Crystal  Space group  Case  Functional  Remark  Result
structurally distorted (100)-oriented cubic TaN with a bare surface  -  surface Ta atom (bonded to 5 N, and to F of the adsorbate; 0.5 Å below the adsorbate-free surface's top heavy atom) beside reacted CF (split into C (on N and Ta) and F (on Ta)), coverage = 0.65/nm2  r²SCAN ΔSCF on r²SCAN+rVV10 geometries  its lab check passed, but had no case like this; the thin slab distorts; the surface is metastable, as it has a lower form; the slab is probably too thin, so it may be 0.4 eV off; other products may be lower  E$_B$(Ta 4f7/2) − E$_B$(substrate Ta 4f7/2) 0.37 eV; initial-state Ta 4f7/2 chemical shift referenced to the substrate signal 0.23 eV; Ta 4f7/2 core-level shift from the substrate line (final-state part only) 0.14 eV
aqueous-phase intermediate of Si-N bond breaking in cluster Si(NH$_2$)$_3$-NH$_2$ (Si3N4 model) by H$_3$PO$_4$  -  2 further explicit waters, etchant at 1 mol/L, associative path; at this point: adduct  B3LYP-D4/C-PCM  -  internuclear distance of the scissile Si–N bond to the leaving group 1.972 Å; new-bond length d(Si–O) 1.684 Å; angle between the newly formed bond and the leaving-group bond 87 °
a-HfO$_2$ carrying 6.7 OH nm⁻², 3.3 nm⁻² of which were then replaced by Cl  -  recoil ejection of HfCl2 from the surface, HfCl$_2$ incl. shared ligands, outward surface-normal kick, 5 Hf-O, 2 Cl-Hf surface bonds, Hf 3.39 Å below the top atom, 1.19 nm² cell, 0 K  HSE06 on r²SCAN geometries  not checked against measurements; a learned potential made the glass  neutral HfCl$_2$ removal energy at frozen geometry 20.40 eV
rhombohedral BaTiO$_3$  -  tungsten atom occupying a barium lattice site, Δμ$_i$ = 0 for all elements, relative to the elemental phases  r²SCAN with HSE06 band edges  not checked against measurements  energy of defect formation with the Fermi level at the gap centre 3.03 eV; lowest-formation-energy charge state at midgap 4 e
amorphous oxide with a metal composition of In:Ga:Zn = 1:1:4  -  O atom (bonded to 4 Zn; 3.84 Å from the defect) at an O vacancy with one H 2.1 Å away (charge -1; as H on metal; the missing O was bonded to 1 Ga and 2 Zn; the metals nearest to the vacant site are Ga at 1.5 Å, Zn at 1.6 Å, Zn at 1.9 Å, Ga at 3.3 Å and Zn at 3.4 Å)  r²SCAN  not checked against measurements; a learned potential made the glass; it may ionize in a larger cell; metals trap two of the electrons, and in HSE06 such forms are almost never as stable as charge +1; without the cell's charged background, about 0.2 eV higher per unit of positive charge; with the core hole its sign may differ  initial-state contribution to the O 1s binding energy shift from the average over O atoms in the defect-free film -0.04 eV; initial-state O 1s core-level binding energy shift relative to the same atom in the defect-free structure -0.03 eV
RhCl3 + SiF2 → Rh(SiClF2)Cl2 (insertion, gas phase)  -  -  ωB97X-D3(BJ)  a ground state's spin is unsure  ΔS$_{rxn}$ at 298 K and 1 bar -151.5 J/(mol K); ΔZPE of reaction 8.1 kJ/mol
rs-ZnO with 2.08% Sn and 2.08% charge-compensating vacancies on the cation sites  -  zero stress, one Zn$_{46}$SnO$_{48}$ special quasirandom structure (SQS)  r²SCAN  not checked against measurements  cell length a 4.274 Å
zinc-blende CdTe  -  pair made of a cadmium vacancy defect and a cadmium vacancy defect, charge -2, atom: Te with 1 Te at 2.81 Å and 2 Cd at 2.89 Å, 2.1 Å from the defect  r²SCAN  -  ground-state Bader charge of Te -0.22 e; shift in the QTAIM atomic charge of Te from its value in the defect-free crystal 0.38 e
the reactant complex of the gas-phase protolysis Zr(CH3O)Cl3 + CH3OH → Zr(CH3O)2Cl2 + HCl  -  singlet  PBE0-D3(BJ)//ωB97X-D3(BJ)  not checked against measurements  enthalpy at 298 K with respect to the infinitely separated reactants -73.7 kJ/mol
gas-phase oxidative addition Ru(cymene) + CH3OH → RuH(cymene)(CH3O)  -  cymene: p-cymene  ωB97X-D3(BJ)  -  Hirshfeld charge on Ru in the product 0.35 e
CH$_3$CCH on Ir(100)  -  -  r²SCAN+rVV10//rev-vdW-DF2  the same calculation in rev-vdW-DF2 missed its lab check on binding energies  free energy of adsorption with harmonic vibrational contributions at 200 °C and 10 Pa -2.69 eV; free energy of adsorption with harmonic vibrational contributions at 300 °C and 10 Pa -2.42 eV; free energy of adsorption with harmonic vibrational contributions at 400 °C and 10 Pa -2.15 eV
bare tetragonal SrTiO3(001), SrO-ended  -  etch step CH2F2(g) → CH2F (on 1 O and 1 Sr) + F (on 2 Sr), with the surface's Ti-O and Sr-O parted (CH2F2 breaking its C-F bond), 1.21 nm² cell  ωB97M-V//r²SCAN+rVV10  not checked against measurements  intrinsic barrier from the adsorbed state 2.13 eV; E$_{TS}$ relative to the separated reactants 1.59 eV; reverse activation barrier, E$_a$,rev 3.92 eV
SrF2(111)  -  top Sr atom (originally bonded to 7 F) carrying 2 dmae (the surface has 2 F fewer; dmae = 2-dimethylaminoethoxide), 1.29 nm² cell  r²SCAN+rVV10  crowded by its periodic images  Bader charge on Sr 1.70 e; Σq_Bader over the ligands -1.63 e; outward movement of the Sr atom 0.00 Å; shortest surface bond of the Sr atom 2.48 Å; number of bonds still linking the Sr atom to the surface 5
amorphous oxide with a metal composition of In:Ga:Zn = 3:1:1  -  O atom (bonded to 2 In and 1 Ga; 1.84 Å from the defect) at interstitial H (charge +1; as a hydroxyl; nearest metals Zn at 2.3 Å, In at 2.6 Å, In at 2.6 Å, In at 2.6 Å and In at 3.0 Å)  r²SCAN  not checked against measurements; a learned potential made the glass; the structure isn't a minimum in HSE06; includes a lasting rearrangement of the glass; without the cell's charged background, about 0.2 eV higher per unit of positive charge; with the core hole its sign may differ  initial-state contribution to the O 1s binding energy shift from the average over O atoms in the defect-free film -0.07 eV; initial-state O 1s core-level binding energy shift relative to the same atom in the defect-free structure -0.05 eV
the aqueous cleavage of the Si-O bond of SiF3-OHf(OH)3 (a cluster model of a silicate of Hf) by OH⁻  -  3 further explicit waters, etchant at 1 mol/L, associative path  PBE0-D3(BJ)/SMD//B3LYP-D4  this method missed its lab check; includes the metal's uptake of water; the metal may hold too few waters; forms with a further bridge, which can be much lower, were left out  free energy of the pre-reaction complex with respect to the isolated reactants at 25 °C -71.1 kJ/mol; ΔG at 25 °C from the separated reactants to the first transition state (Si–O bond formation with hydrogen transfer) -49.4 kJ/mol; Gibbs free energy of the first intermediate (adduct) relative to the separated reactants at 25 °C -83.8 kJ/mol; Gibbs free energy of TS2 (2 H transfers) relative to the separated reactants at 25 °C -46.3 kJ/mol; free energy of intermediate 2 (an adduct) with respect to the isolated reactants at 25 °C -66.1 kJ/mol; third transition-state free energy at 25 °C for silicon–oxygen bond formation with hydrogen transfer, referenced to infinitely separated reactants -43.2 kJ/mol
Zn interstitial in hydrogenated amorphous silicon (a-Si:H, 10 at.% H)  -  charge state q = +2, electron chemical potential at midgap, average over the cells' most stable sites  r²SCAN  not checked against measurements; a learned potential made the glass; charge or spin leaves the guest in some cells; the glass settled further in some cells  solution energy with respect to elemental bulk Zn 0.87 eV; dissolution energy with respect to a free Zn atom -0.60 eV
wz-ZnO with a cation-site Mn concentration of 16.7%  -  zero stress, one Zn$_{40}$Mn$_8$O$_{48}$ special quasirandom structure (SQS)  DFT-LDA  not checked against measurements  cell length a 3.202 Å; c-axis lattice constant 5.185 Å
amorphous In-Ga-Zn oxide (In:Ga:Zn = 1:4:1)  -  O atom (bonded to 1 In and 2 Ga; 2.71 Å from the defect) at an O vacancy (charge +2; the missing O was bonded to 1 In and 2 Ga; nearest metals Ga at 2.6 Å, In at 2.6 Å, Ga at 2.8 Å, Ga at 3.0 Å and Ga at 3.2 Å)  r²SCAN  such values missed their lab check; a learned potential made the glass  oxygen-17 quadrupolar coupling C_Q 5.91 MHz; EFG asymmetry parameter η 0.16
oxidative addition of Si$_2$H$_6$ to Rh(hfac)(CO)$_2$ in the gas phase, giving Rh(SiH$_3$)$_2$(hfac)(CO)$_2$  -  hfac: hexafluoroacetylacetonate  PBE0-D3(BJ)//ωB97X-D3(BJ)  the same calculation in ωB97M-V missed its lab check on transition metals' reaction enthalpies  enthalpy of reaction at 298 K -40.8 kJ/mol
hexagonal GaN  -  pair made of a fluorine interstitial and a beryllium atom occupying a gallium lattice site, charge 0, C1 symmetry, atom: the defect's Be, with 1 F and 3 N as neighbours  r²SCAN  -  highest local vibrational mode (LVM) frequency with only this atom allowed to move 669 cm⁻¹; single-atom vibrational frequency along the axis of intermediate stiffness with all other atoms frozen 617 cm⁻¹; Einstein-oscillator wavenumber ν̃_E for one atom vibrating along its axis of smallest force constant in an otherwise rigid lattice 542 cm⁻¹
atomic H adsorbed on Al-terminated θ-CuAl2(001) precovered with 13.7 H per nm²  -  surface cell area 1.83 nm²  r²SCAN+rVV10//rev-vdW-DF2  the same calculation in rev-vdW-DF2 missed its lab check on clean surfaces; the surface itself rearranges; may include a further rebuilding of the surface  formation energy with H$_2$(g) as the reference state -0.14 eV
NbSi$_2$  P6$_2$22  Rh$_\text{i}$ diffusion  optB86b-vdW on r²SCAN geometries  not checked against measurements  energy barrier for migration parallel to [100] 1.70 eV; activation energy for migration in three dimensions 2.10 eV; solution energy at the highest saddle point, relative to bulk Rh 3.59 eV
polar orthorhombic (Pca21) ZrO$_2$ with La on 12.5% of the cation sites and Mo on 6.25% of the cation sites  -  stress-free, one Zr$_{26}$La$_4$Mo$_2$O$_{64}$ SQS, monodomain, 1 = long axis, 3 = polarization direction with fluorite as the nonpolar reference  r²SCAN+rVV10  not checked against measurements  piezoelectric tensor component e$_{33}$ -2.16 C/m2; piezoelectric tensor component e$_{31}$ -2.32 C/m2; piezoelectric tensor component e$_{32}$ -1.67 C/m2; piezoelectric tensor component e$_{15}$ -0.18 C/m2; piezoelectric tensor component e$_{24}$ 0.76 C/m2
Fe  Im$\bar{3}$m  brittle cleavage along a (100) sheet of Sn solutes occupying Fe lattice sites, 3.22 Sn atoms/nm² (1 per 4 primitive surface cells), charge-neutral supercell, cleaved between atomic layers 1.39 Å apart  r²SCAN on rescaled PBEsol geometries  the same calculation in PBEsol missed its lab check  change in relaxed cleavage energy per tin atom (energy of segregation from the crystal to the cleaved surface, negative means embrittlement) -1.81 eV; relative change in relaxed cleavage energy compared with the pristine crystal -18.5 %